Simulation summary

Within DFT (r2SCAN), Ba2SnF6 (Immm) is found to have an E_form of -3.54 eV per atom.
YHfRuAg (P4mm) was studied in PET-MAD-S 1.6 (machine-learned potential), where its E_form equals -0.45 eV per atom.
Hf5Pt3 (P-4m2) was studied in LAK (remark: doubtful: it includes the strain energy of another functional's geometry), where its E_form equals -0.73 eV per atom.
Within DFT-LDA, SiWO5 (C2/c) (remark: doubtful: it includes the strain energy of another functional's geometry) is found to have an E_form of -2.69 eV per atom.
Within SevenNet-0 (machine-learned potential), Sn2Si2CGe3 (Amm2) (remark: doubtful: it relaxed to a cell whose proportions differ from the given one's by over 8%) is found to have an E_form of 0.35 eV per atom.
Within DFT (PBEsol), As2 In2 K2 O1 (No. 12) is found to have an E_form of -0.74 eV per atom.
Within AM05, Hg2 Pb4 Sn1 Te7 (No. 160) (remark: doubtful: it includes the strain energy of another functional's geometry) is found to have an E_form of -0.25 eV per atom.
Pb3 Se2 Te1 (No. 11) was studied in optB86b-vdW (remark: doubtful: it includes the strain energy of another functional's geometry), where its E_form equals -0.52 eV per atom.
Within SevenNet-l3i5 (machine-learned potential), Cd2 Se3 Te1 Zn2 (No. 6) is found to have an E_form of -0.57 eV per atom.
ZrIn2Al (I4/mmm) was studied in DFT (r2SCAN), where its E_form equals -0.35 eV per atom.
Within DFT (PBEsol), Rb3RhH6 (Fm-3m) is found to have an E_form of -0.35 eV per atom.
Within revTPSS, Hf2 O8 Si1 Sn1 (No. 119) is found to have an E_form of -2.75 eV per atom.
Within vdW-DF, C3 Si2 Zr1 (No. 44) is found to have an E_form of -0.14 eV per atom.
Within PBEsol+D3, Ba3MgO4 (P63/mmc) (remark: doubtful: it includes the strain energy of another functional's geometry) is found to have an E_form of -2.28 eV per atom.
Within DFT (PBEsol), Ag1 Au1 Rh1 Sc1 (No. 47) is found to have an E_form of -0.59 eV per atom.
Within TM, B2 Ga1 P3 (No. 156) is found to have an E_form of -0.15 eV per atom.